Simulation summary

With hybrid DFT (HSE06), we obtain for a film, in (11-20) orientation, of CaNbB4 (~8 Å thick) a computed Eg of 0.00 eV.
With hybrid DFT (HSE06), we obtain for Sn3Ge3S4Te2 [Cm] a computed Eg of 0.29 eV.
Calculations on Zr4Ag4Si5Ge3 [I-42m] with SOGGA yield a computed Eg of 0.00 eV.
With DFT (PBEsol), we obtain for the (010) face of FrPbBi [Imm2] (thickness t = 10.8 Å) (remark: doubtful: the gap is so narrow that the bands may be crossed or inverted) a computed Eg of 0.09 eV.
Calculations on the (010) face of Sr3InAlSi2 [Imm2] (thickness t = 4.8 Å) with DFT (LDA) yield a computed Eg of 0.00 eV.
With HISS+SOC, we obtain for the (010) face of La2AlSi [Pmc21] (thickness t = 18.2 Å) a computed Eg of 0.00 eV.
With hybrid DFT (HSE06), we obtain for the (110) face of PbSnSTe [P21/m] (thickness t = 11.0 Å) a computed Eg of 1.40 eV.
With DFT (r2SCAN), we obtain for the (11-20) face of Ba2Zn2O2SeTe [P3m1] (thickness t = 6.3 Å) a computed Eg of 2.62 eV.
Calculations on NiB [Cmcm] with WC yield a computed Eg of 0.00 eV. Experimentally, it has a band gap of 0 eV (metallic, no gap).
With DFT (PBEsol), we obtain for a film, in (100) orientation, of NiAu2In (approximately 8 Å in thickness, {110}-oriented with respect to the parent tetragonal axes) a computed Eg of 0.00 eV.
Calculations on the (11-20) face of YbHgSn [P63mc] (thickness t = 9.6 Å) with TM (remark: 4f levels left out) yield a computed Eg of 0.00 eV.
With hybrid DFT (HSE06), we obtain for LaTlSeTe [R3m] a computed Eg of 1.89 eV.